At the ωB97X-D3(BJ) level, the oxidative addition reaction W(CO)5 + HI → WHI(CO)5 in the gas phase shows a Hirshfeld charge on W in the product of 0.05 e.